compound	functional	computed minimum vertical band gap [eV]
tarbuttite (HZn2PO5)	HSE06@PBE	5.461